Q: What does DFT-r2SCAN give for CrMoW6 (space group #123)?
A: The DOS at the Fermi level (SOC included) is 0.46 per eV per atom.

Task: estimate the r2SCAN+rVV10 result for PdLaBaSe3 (space group #63).
Answer: 5p orbital population per Ba atom (occupied states) 6.0, barium 5p band centre (filled states only, Fermi level at zero) -12.80 eV, 5d orbital population per La atom (occupied states) 1.9, 4f orbital population per La atom (occupied states) 0.2, lanthanum 4f band centre (filled states only, Fermi level at zero) -1.34 eV and 4d orbital population per Pd atom (occupied states) 9.2

Q: What does DFT-r2SCAN give for the 119Sn Mössbauer spectrum of Ba3Ag2Sn9 (space group Immm)?
A: The mean IS (vs. CaSnO3 or SnO2) is 2.41 mm/s.

Task: estimate the DFT-r2SCAN result for ZnRhKH6 (space group #149).
Answer: 3p orbital population per K atom (occupied states) 6.0, centre of gravity of the occupied K 3p states with respect to the top of the valence band -13.25 eV, 4d orbital population per Rh atom (occupied states) 8.3, centre of gravity of the occupied Rh 4d states with respect to the top of the valence band -1.95 eV, 3d orbital population per Zn atom (occupied states) 10 and centre of gravity of the occupied Zn 3d states with respect to the top of the valence band -5.94 eV

Task: estimate the DFT-r2SCAN result for AgPt2IrBa8 (space group #10).
Answer: Ba–Ir nearest-neighbor distance 3.06 angstrom, Ba–Pt nearest-neighbor distance 3.12 angstrom and Ba–Ag nearest-neighbor distance 3.32 angstrom

Task: estimate the DFT-r2SCAN result for GaIr5Ti6 (space group #12).
Answer: shear modulus G 85.0 GPa, Young's modulus E 225 GPa, Poisson ratio 0.33, crystallographic density Dx 12.2 g/cc, inverse volume compressibility 216 GPa and universal anisotropy index A^U 0.58

Q: What does r2SCAN+rVV10 give for C18H13BrN2O2 (space group Pc)?
A: The computed lowest direct bandgap is 2.14 eV.

Task: estimate the DFT-r2SCAN result for Rh9CrWV (space group #160).
Answer: worst-axis resistivity scaling figure of merit ρ0 × λ 17.5 ×10⁻¹⁶ Ω m² and spin polarization of the current 0.0 %